First-principles data

With r2SCAN+rVV10 shifted to the HSE06 gap, we obtain for AgPaCl6 (C2/m) a long-wavelength limit of the optical refractive index n_∞ of 1.93, a clamped-ion dielectric permittivity ε(∞) of 3.74, an index of refraction n for 589 nm light of 2.01, a long-wavelength Δn of 0.090, an optical anisotropy Δn (589 nm) of 0.134 and a ν_d of 15. Calculations on NaCuTiS3 (Pnma) with r2SCAN shifted to the HSE06 gap yield a long-wavelength limit of the optical refractive index n_∞ of 2.97, a clamped-ion dielectric permittivity ε(∞) of 8.82, an index of refraction n for 589 nm light of 3.67, a long-wavelength Δn of 0.601, an optical anisotropy Δn (589 nm) of 1.541 and an optical absorption edge at 1 μm⁻¹ (direct transitions only) of 1.12 eV. With r2SCAN+rVV10 shifted to the HSE06 gap, we obtain for PtGeSe4 (C2/m) a long-wavelength limit of the optical refractive index n_∞ of 3.74, a clamped-ion dielectric permittivity ε(∞) of 14.0, an index of refraction n for 589 nm light of 4.50, a long-wavelength Δn of 0.249, an optical anisotropy Δn (589 nm) of 1.007 and an optical absorption edge at 1 μm⁻¹ (direct transitions only) of 1.43 eV. With r2SCAN shifted to the HSE06 gap, we obtain for AgPuF6 (R-3) a long-wavelength limit of the optical refractive index n_∞ of 1.95, a clamped-ion dielectric permittivity ε(∞) of 3.80, an index of refraction n for 589 nm light of 2.98, a long-wavelength Δn of 0.134, an optical anisotropy Δn (589 nm) of 0.570 and an optical absorption edge at 1 μm⁻¹ (direct transitions only) of 2.13 eV. With r2SCAN shifted to the HSE06 gap, we obtain for CsIF6 (R-3) a long-wavelength limit of the optical refractive index n_∞ of 1.65, a clamped-ion dielectric permittivity ε(∞) of 2.71, an index of refraction n for 589 nm light of 1.68, a long-wavelength Δn of 0.011, an optical anisotropy Δn (589 nm) of 0.008 and a ν_d of 27. Calculations on Cs3Rb4NaBr8 (R-3m) with r2SCAN+rVV10 shifted to the HSE06 gap yield a long-wavelength limit of the optical refractive index n_∞ of 1.62, a clamped-ion dielectric permittivity ε(∞) of 2.62, an index of refraction n for 589 nm light of 1.64, a long-wavelength Δn of 0.000, an optical anisotropy Δn (589 nm) of 0.000 and a ν_d of 37. Calculations on CsPmIn2Br6 (R3) with r2SCAN+rVV10 shifted to the HSE06 gap yield a long-wavelength limit of the optical refractive index n_∞ of 1.98, a clamped-ion dielectric permittivity ε(∞) of 3.90, an index of refraction n for 589 nm light of 2.07, a long-wavelength Δn of 0.027, an optical anisotropy Δn (589 nm) of 0.035 and a ν_d of 14. Calculations on YbP2N4 (Cc) with r2SCAN shifted to the HSE06 gap yield a long-wavelength limit of the optical refractive index n_∞ of 2.17, a clamped-ion dielectric permittivity ε(∞) of 4.69, an index of refraction n for 589 nm light of 2.26, a long-wavelength Δn of 0.098, an optical anisotropy Δn (589 nm) of 0.110 and a ν_d of 12. With r2SCAN+U shifted to the HSE06 gap, we obtain for NiCrO4 (Cmcm) a long-wavelength limit of the optical refractive index n_∞ of 2.32, a clamped-ion dielectric permittivity ε(∞) of 5.40, an index of refraction n for 589 nm light of 2.47, a long-wavelength Δn of 0.045, an optical anisotropy Δn (589 nm) of 0.074 and a ν_d of 11. With r2SCAN+rVV10 shifted to the HSE06 gap, we obtain for Rb2LiAmBr6 (Fm-3m) a long-wavelength limit of the optical refractive index n_∞ of 1.75, a clamped-ion dielectric permittivity ε(∞) of 3.07, an index of refraction n for 589 nm light of 1.81, an optical absorption edge at 1 μm⁻¹ (direct transitions only) of 2.53 eV, a theoretical excess of the optical onset over the energy gap of 0.09 eV and an optical absorption edge at 10 μm⁻¹ (direct transitions only) of 2.70 eV. Calculations on Ba4Co2S4I5 (I4/m) with r2SCAN+rVV10 shifted to the HSE06 gap yield a long-wavelength limit of the optical refractive index n_∞ of 2.19, a clamped-ion dielectric permittivity ε(∞) of 4.80, an index of refraction n for 589 nm light of 2.37, a long-wavelength Δn of 0.111, an optical anisotropy Δn (589 nm) of 0.161 and an optical absorption edge at 1 μm⁻¹ (direct transitions only) of 2.33 eV. With r2SCAN+rVV10 shifted to the HSE06 gap, we obtain for Li2ZrCl6 (R-3) a long-wavelength limit of the optical refractive index n_∞ of 1.85, a clamped-ion dielectric permittivity ε(∞) of 3.41, an index of refraction n for 589 nm light of 1.89, a long-wavelength Δn of 0.028, an optical anisotropy Δn (589 nm) of 0.030 and a ν_d of 27. With r2SCAN+U shifted to the HSE06 gap, we obtain for Cs3CoF5 (I4/mcm) a long-wavelength limit of the optical refractive index n_∞ of 1.52, a clamped-ion dielectric permittivity ε(∞) of 2.32, an index of refraction n for 589 nm light of 1.53, a long-wavelength Δn of 0.002, an optical anisotropy Δn (589 nm) of 0.002 and a ν_d of 71. Calculations on Cs2LiBi (Cmcm) with r2SCAN shifted to the HSE06 gap + SOC yield a long-wavelength limit of the optical refractive index n_∞ of 2.69, a clamped-ion dielectric permittivity ε(∞) of 7.23, an index of refraction n for 589 nm light of 3.30, a long-wavelength Δn of 0.128, an optical anisotropy Δn (589 nm) of 0.681 and an optical absorption edge at 1 μm⁻¹ (direct transitions only) of 1.11 eV. With r2SCAN+rVV10 shifted to the HSE06 gap, we obtain for C13H9N3O2 (P21) a long-wavelength limit of the optical refractive index n_∞ of 1.90, a clamped-ion dielectric permittivity ε(∞) of 3.60, an index of refraction n for 589 nm light of 1.98, a long-wavelength Δn of 0.470, an optical anisotropy Δn (589 nm) of 0.563 and a ν_d of 11. With r2SCAN+U shifted to the HSE06 gap, we obtain for K8Co3O8 (C2/m) a long-wavelength limit of the optical refractive index n_∞ of 1.70, a clamped-ion dielectric permittivity ε(∞) of 2.88, an index of refraction n for 589 nm light of 1.75, a long-wavelength Δn of 0.196, an optical anisotropy Δn (589 nm) of 0.234 and a ν_d of 18. With r2SCAN+rVV10 shifted to the HSE06 gap, we obtain for Rb2SrCeBr8 (P2/m) a long-wavelength limit of the optical refractive index n_∞ of 1.79, a clamped-ion dielectric permittivity ε(∞) of 3.21, an index of refraction n for 589 nm light of 2.02, a long-wavelength Δn of 0.043, an optical anisotropy Δn (589 nm) of 0.187 and an optical absorption edge at 1 μm⁻¹ (direct transitions only) of 2.04 eV. With r2SCAN+rVV10 shifted to the HSE06 gap, we obtain for C15H17Cl2NO2 (P-1) a long-wavelength limit of the optical refractive index n_∞ of 1.70, a clamped-ion dielectric permittivity ε(∞) of 2.88, an index of refraction n for 589 nm light of 1.73, a long-wavelength Δn of 0.225, an optical anisotropy Δn (589 nm) of 0.250 and a ν_d of 31. Calculations on SrCaGe2N4 (I-4) with r2SCAN shifted to the HSE06 gap yield a long-wavelength limit of the optical refractive index n_∞ of 2.23, a clamped-ion dielectric permittivity ε(∞) of 4.97, an index of refraction n for 589 nm light of 2.30, a long-wavelength Δn of 0.099, an optical anisotropy Δn (589 nm) of 0.100 and a ν_d of 25. Calculations on C2H2CdIN3S (Pbcn) with r2SCAN+rVV10 shifted to the HSE06 gap yield a long-wavelength limit of the optical refractive index n_∞ of 1.96, a clamped-ion dielectric permittivity ε(∞) of 3.85, an index of refraction n for 589 nm light of 2.02, a long-wavelength Δn of 0.145, an optical anisotropy Δn (589 nm) of 0.163 and a ν_d of 21. With r2SCAN+rVV10 shifted to the HSE06 gap, we obtain for PdC10N2H8I2Cl2 (P-1) a long-wavelength limit of the optical refractive index n_∞ of 1.93, a clamped-ion dielectric permittivity ε(∞) of 3.71, an index of refraction n for 589 nm light of 1.98, a long-wavelength Δn of 0.370, an optical anisotropy Δn (589 nm) of 0.409 and a ν_d of 24. Calculations on Na3CeNp2S6 (C2/m) with r2SCAN shifted to the HSE06 gap yield a long-wavelength limit of the optical refractive index n_∞ of 2.33, a clamped-ion dielectric permittivity ε(∞) of 5.44, an index of refraction n for 589 nm light of 2.64, a long-wavelength Δn of 0.323, an optical anisotropy Δn (589 nm) of 0.634 and an optical absorption edge at 1 μm⁻¹ (direct transitions only) of 2.10 eV. With r2SCAN+rVV10 shifted to the HSE06 gap, we obtain for CsLaZn2Cl8 (R-3) a long-wavelength limit of the optical refractive index n_∞ of 1.73, a clamped-ion dielectric permittivity ε(∞) of 2.98, an index of refraction n for 589 nm light of 1.75, a long-wavelength Δn of 0.015, an optical anisotropy Δn (589 nm) of 0.016 and a ν_d of 44. With r2SCAN shifted to the HSE06 gap, we obtain for CaSiF6·2H2O (P2_1/c) a long-wavelength limit of the optical refractive index n_∞ of 1.42, a clamped-ion dielectric permittivity ε(∞) of 2.02, an index of refraction n for 589 nm light of 1.43, a long-wavelength Δn of 0.011, an optical anisotropy Δn (589 nm) of 0.011 and a ν_d of 120. With r2SCAN+rVV10 shifted to the HSE06 gap, we obtain for Tl2PrYSe4 (P2/m) a long-wavelength limit of the optical refractive index n_∞ of 2.72, a clamped-ion dielectric permittivity ε(∞) of 7.41, an index of refraction n for 589 nm light of 2.99, a long-wavelength Δn of 0.066, an optical anisotropy Δn (589 nm) of 0.086 and an optical absorption edge at 1 μm⁻¹ (direct transitions only) of 2.69 eV. Calculations on Tl2VBr6 (C2/m) with r2SCAN+U+rVV10 shifted to the HSE06 gap yield a long-wavelength limit of the optical refractive index n_∞ of 2.47, a clamped-ion dielectric permittivity ε(∞) of 6.08, an index of refraction n for 589 nm light of 2.40, a long-wavelength Δn of 0.136, an optical anisotropy Δn (589 nm) of 0.157 and an optical absorption edge at 1 μm⁻¹ (direct transitions only) of 1.59 eV. Calculations on Na4Sn2Si3O12 (R-3c) with r2SCAN shifted to the HSE06 gap yield a long-wavelength limit of the optical refractive index n_∞ of 1.62, a clamped-ion dielectric permittivity ε(∞) of 2.64, an index of refraction n for 589 nm light of 1.64, a long-wavelength Δn of 0.014, an optical anisotropy Δn (589 nm) of 0.015 and a ν_d of 60. Calculations on C6H10N2O4 (Ibam) with r2SCAN+rVV10 shifted to the HSE06 gap yield a long-wavelength limit of the optical refractive index n_∞ of 1.94, a clamped-ion dielectric permittivity ε(∞) of 3.75, an index of refraction n for 589 nm light of 2.13, a long-wavelength Δn of 0.521, an optical anisotropy Δn (589 nm) of 0.526 and an optical absorption edge at 1 μm⁻¹ (direct transitions only) of 2.40 eV. Calculations on SrB2S4 (Cc) with r2SCAN shifted to the HSE06 gap yield a long-wavelength limit of the optical refractive index n_∞ of 2.19, a clamped-ion dielectric permittivity ε(∞) of 4.80, an index of refraction n for 589 nm light of 2.27, a long-wavelength Δn of 0.101, an optical anisotropy Δn (589 nm) of 0.111 and a ν_d of 20. Calculations on CsRbCu2S2 (P21/m) with r2SCAN+rVV10 shifted to the HSE06 gap yield a long-wavelength limit of the optical refractive index n_∞ of 2.01, a clamped-ion dielectric permittivity ε(∞) of 4.06, an index of refraction n for 589 nm light of 2.17, a long-wavelength Δn of 0.401, an optical anisotropy Δn (589 nm) of 0.653 and an optical absorption edge at 1 μm⁻¹ (direct transitions only) of 2.65 eV. Calculations on K2PbCd2Te4 (C2/m) with r2SCAN shifted to the HSE06 gap + SOC yield a long-wavelength limit of the optical refractive index n_∞ of 2.78, a clamped-ion dielectric permittivity ε(∞) of 7.75, an index of refraction n for 589 nm light of 3.40, a long-wavelength Δn of 0.076, an optical anisotropy Δn (589 nm) of 0.232 and an optical absorption edge at 1 μm⁻¹ (direct transitions only) of 1.83 eV. Calculations on Sr3N2 (C2/m) with r2SCAN shifted to the HSE06 gap yield a long-wavelength limit of the optical refractive index n_∞ of 2.43, a clamped-ion dielectric permittivity ε(∞) of 5.89, an index of refraction n for 589 nm light of 2.76, a long-wavelength Δn of 0.105, an optical anisotropy Δn (589 nm) of 0.164 and an optical absorption edge at 1 μm⁻¹ (direct transitions only) of 2.30 eV.